At the DD-PBE0 level, N_O in amorphous In-Ga-Zn-O (In:Ga:Zn = 1:3:2) (at an O site originally bonded to Ga at 1.87 Å, In at 2.07 Å, In at 2.07 Å) (remark: a learned potential made the glass; not checked against measurements, and a related check on crystals missed; a single hole may be bound too weakly; one site in one model) shows an effective Hubbard correlation energy U of the defect of 1.49 eV.
According to HISS, N on O's site in amorphous InGaZnO4 (at an O site originally bonded to Ga at 2.02 Å, In at 2.11 Å, In at 2.16 Å, In at 2.29 Å) (remark: a learned potential made the glass; not checked against measurements, and a related check on crystals missed; a single hole may be bound too weakly; one site in one model; includes a lasting rearrangement of the glass) has an effective Hubbard correlation energy U of the defect of -0.21 eV.
At the HISS level, oxygen vacancy near the Al₂O₃/GaN(0001) interface (3.8 Å into the amorphous Al2O3 from interface 2, the N face, (000-1), of GaN against Al2O3, at a site bonded to 4 Al) (remark: one site in one model; not converged with the cell's size; a lower structure may be missing; the same calculation in HSE06 missed its lab check) shows an effective correlation energy U_eff at charge state +1 of -0.32 eV.
At the hybrid DFT (HSE06) level, a Si vacancy near the SiO₂/Si(001) interface (model 3) (2.0 Å into the Si from interface 2, at a site bonded to 4 Si) (remark: one site in one model; the defect moves or rebonds away from this site; includes a wider rearrangement of the stack; not converged with the cell's size; this method missed its lab check) shows an effective correlation energy U_eff at charge state 0 of 2.96 eV and an effective correlation energy U_eff at charge state -1 of -0.07 eV.
According to DFT (r2SCAN), self-trapped holes (a peroxide at charge +2) in amorphous In-Ga-Zn oxide (In:Ga:Zn = 1:4:1) (on atoms within a few Å of an O site at the top of the valence band, originally bonded to Ga at 1.84 Å, Zn at 2.04 Å, Ga at 2.18 Å, In at 2.27 Å) (remark: a learned potential made the glass; not checked against measurements, and a related check on crystals missed; a single hole may be bound too weakly; one site in one model; includes a lasting rearrangement of the glass) has an effective Hubbard correlation energy U of the defect of 0.16 eV.
At the HSE06 (relaxed in HSE06) level, amorphous indium gallium oxide (In:Ga = 1:5 in atomic ratio) with interstitial oxygen (at a site where it rests at charge 0 as a peroxide ion, with O bonded to Ga at 1.85 Å, Ga at 2.34 Å, and O bonded to Ga at 1.96 Å, In at 2.18 Å) (remark: a learned potential made the glass; not checked against measurements, and a related check on crystals missed; one site in one model; includes a lasting rearrangement of the glass) shows an effective Hubbard correlation energy U of the defect of -0.66 eV.
According to HISS, amorphous indium zinc oxide (In:Zn = 2:1 in atomic ratio) with interstitial oxygen (at a site where it rests at charge 0 as a peroxide ion, with O bonded to Zn at 1.96 Å, In at 2.20 Å, In at 2.56 Å, and O bonded to Zn at 2.03 Å, In at 2.23 Å) (remark: a learned potential made the glass; not checked against measurements, and a related check on crystals missed; a single hole may be bound too weakly; one site in one model) has an effective Hubbard correlation energy U of the defect of -0.34 eV.
According to hybrid DFT (HSE06), a substitutional nitrogen impurity (N_O) in amorphous Ga₂O₃ (at an O site originally bonded to Ga at 1.81 Å, Ga at 1.89 Å, Ga at 1.90 Å) (remark: a learned potential made the glass; not checked against measurements, and a related check on crystals missed; a single hole may be bound too weakly; one site in one model) has an effective Hubbard correlation energy U of the defect of -0.04 eV.